Calculated properties

We ran r²SCAN on Ge2Si5C (Pmm2) and found that its V/N is 18.0 Å3/atom. When RbBeAs (P-6m2) is calculated with PET-OMAD-S (machine-learned potential), the bulk elastic modulus is 40 GPa. When TiMoCu2 (Imm2) is calculated with PBEsol, the mean density of states in a window of roughly ±0.2 eV centred on EF is 1.167 states/eV per atom, the mean Fermi velocity ⟨vF⟩ is 1.834 10⁵ m/s, the isotropic shear modulus μ (Hill approximation) is 40.01 GPa, the modulus of elasticity (Hill average) is 111.8 GPa, the directionally averaged bare plasma frequency is 3.511 eV and the free-carrier plasma energy in the ab plane is 3.277 eV. When ScPd4CuGa2 (P4/mmm) is calculated with rev-vdW-DF2, the mean density of states in a window of roughly ±0.2 eV centred on EF is 0.495 states/eV per atom. We ran PET-OMAD-S (machine-learned potential) on BaSrRu4Ge2AsP (Amm2) and found that its polycrystalline shear wave velocity is 2.713 km/s and its Debye temperature from elastic constants is 334.0 K. We ran vdW-DF2 on La3Au3SbAs2H3 (R3) and found that its V/N is 22.0 Å3/atom. We ran MGGAC on trigonal Ge2Bi2Te5 and found that its calculated lowest direct bandgap is 0.935 eV. When RbY2TlTe4 (P-6m2) is calculated with r²SCAN, the me* is 0.57 m_e. When Sc2MoN4 (Fddd) is calculated with HSE06, the D_calc is 4.505 g cm⁻³, the average nearest-neighbor distance ⟨dNN⟩ is 1.921 Å, the a is 6.235 Å, the lattice parameter b is 9.943 Å, the lattice parameter c is 11.51 Å and the Mo–neighbour distance averaged over the 4 closest atoms is 1.834 Å. We ran r²SCAN on Cd2Zn3Se4Te (Imm2) (remark: doubtful) and found that its hole effective mass mh* harmonically averaged over directions is 0.297 m_e. When Ta3NbV2C6 (P4mm) is calculated with PET-OMat-S (machine-learned potential), the elastic modulus C44 is 143.0 GPa, the Poisson's ratio (Hill) is 0.254, the vL (polycrystal) is 7.134 km/s, the polycrystalline shear wave velocity is 4.098 km/s and the Debye temperature from elastic constants is 615.8 K. We ran LDA on Hg4SSe3 (R3m) (on the lattice of Cd4SSe3) and found that its calculated band gap is 0.00 eV. When MoRu (P-6m2) is calculated with PBEsol, the frequency of the lowest Γ-point optical mode (negative values denote imaginary frequencies) is 139.9 cm^-1, the ρph(300 K) in the ab plane is 15.10 μΩ cm, the phonon contribution to the c-axis resistivity at 300 K is 16.85 μΩ cm, the electron-phonon interaction constant lambda is 0.714 and the mean free path of electrons at 300 K is 4.417 nm. We ran r²SCAN on In4NSb2As (Cm) and found that its mean density of states in a window of roughly ±0.4 eV centred on EF is 0.126 states/eV per atom and its frequency of the highest optical mode at Γ in the computed cell is 495.2 cm^-1. When CrMoNi8 (P4/m) is calculated with AM05, the mean density of states in a window of roughly ±0.2 eV centred on EF is 1.159 states/eV per atom. We ran PET-OMAD-S (machine-learned potential) on CaCu4P2 (R-3m) and found that its frequency of the lowest Γ-point optical mode (negative values denote imaginary frequencies) is 91.24 cm^-1. When Sr3VAsO8 (R3m) is calculated with HSE06, the V/N is 14.1 Å3/atom. We ran PET-OMAD-S (machine-learned potential) on Be4CdS5 (I-4m2) and found that its isotropic shear modulus μ (Hill approximation) is 46.69 GPa, its modulus of elasticity (Hill average) is 118.4 GPa, its elastic modulus C11 is 156.2 GPa, its elastic modulus C12 is 30.83 GPa, its elastic modulus C13 is 62.73 GPa and its elastic modulus C33 is 142.4 GPa. When delafossite CuGaO2 (R-3m) is calculated with PBEsol, the elastic modulus C33 is 497.3 GPa, the elastic modulus C44 is 30.35 GPa, the Poisson's ratio (Hill) is 0.335, the vL (polycrystal) is 6.302 km/s, the polycrystalline shear wave velocity is 3.139 km/s and the Debye temperature from elastic constants is 472.3 K. When YAuOSe (Cmme) is calculated with HSE06, the V/N is 18.8 Å3/atom. When InGa2Al3Sb6 (P3m1) (-1% (11-20) biaxial strain) is calculated with PET-MAD-S 1.6+D3(BJ) (machine-learned potential), the ΔE vs. the undeformed cell is 1.914 meV atom⁻¹ and the mean in-plane stress σ∥ (positive = tensile) is -1.032 GPa. We ran r2SCAN+rVV10+SOC on Na3Hg2In3Te8 (P-4) (remark: doubtful: it includes the strain energy of another functional's geometry) and found that its E_f is -0.55 eV/atom. We ran r²SCAN on KBaSb (F-43m) (remark: doubtful) and found that its me* is 0.25 m_e. When CsIF6 (R-3m) is calculated with PBEsol, the V/N is 20.2 Å3/atom. When Sc8Zr2ZnHg (I4/mmm) is calculated with r2SCAN+SOC, the E_f is -0.14 eV/atom. We ran HSE06 on RhNiMg2 (P4/mmm) and found that its mean density of states in a window of roughly ±0.4 eV centred on EF is 0.283 states/eV per atom. We ran HISS on WV2N (C2/m) and found that its mean density of states in a window of roughly ±0.2 eV centred on EF is 0.452 states/eV per atom and its mean Fermi velocity ⟨vF⟩ is 5.688 10⁵ m/s. When CdScAsSe (R3m) is calculated with mBEEF, the V/N is 29.1 Å3/atom. In experiments on Au (Fm-3m), the band gap is 0 eV (a metal, no gap). When Au (R-3m) is calculated with HISS+SOC, the calculated band gap is 0.00 eV. We ran PBEsol on Ba6Se3TeS2 (C2/m) and found that its isotropic shear modulus μ (Hill approximation) is 22.56 GPa, its modulus of elasticity (Hill average) is 56.98 GPa, its frequency of the highest optical mode at Γ in the computed cell is 180.7 cm^-1, its enthalpy of mixing ΔH_mix from the P4/mmm end members Ba2SeTe and Ba2SeS is 1.630 meV atom⁻¹, its Poisson's ratio (Hill) is 0.263 and its vL (polycrystal) is 3.767 km/s. We ran r²SCAN on In2Ga3P4Sb (R3m) (+1.6% biaxial strain in the (0001) plane) and found that its a is 4.148 Å, its lattice parameter c is 49.76 Å, its D_calc is 4.600 g cm⁻³, its average nearest-neighbor distance ⟨dNN⟩ is 2.458 Å, its shortest In–neighbor distance in the first coordination shell is 2.547 Å and its longest center-to-vertex distance in the In coordination polyhedron is 2.565 Å. When 1T-VSe2 (under biaxial strain of +1.6% in the (0001) plane, other dimensions fixed) is calculated with PBEsol+DMFT, the calculated band gap is 0.00 eV.